First-principles data

| compound | system | method | remark | Fermi level above EV at which the stable charge state changes between +1 and 0, for a hydrostatic volume change of -1.5% [eV] | Fermi level above EV at which the stable charge state changes between +1 and 0, for a hydrostatic volume change of +1.5% [eV] | defect level E(+1/0) − Ev, (001) biaxial strain of -2% [eV] | defect level E(+1/0) − Ev, (001) biaxial strain of +2% [eV] | defect level E(+1/0) − Ev in the most stable orientation, uniaxially stressed along [100] to -1% strain [eV] | defect level E(+1/0) − Ev in the most stable orientation, uniaxially stressed along [100] to +1% strain [eV] |
|---|---|---|---|---|---|---|---|---|---|
| gallium mononitride | Mn–S complex (MnGa–SN), lowest formation energy configuration for each q | DFT-HSE06 | its two charges lie on unlike sites or axes; not checked against measurements | 1.280 | 1.201 | 1.219 | 1.139 | 1.221 | 1.240 |
| corundum (aluminum(III) oxide) | Ca–vacancy complex (CaAl–VO), lowest formation energy configuration for each q | DFT-HSE06 | the supercell may bias an open shell's anisotropy; not checked against measurements | 4.004 | 4.037 | 3.942 | 3.913 | 4.037 | 4.019 |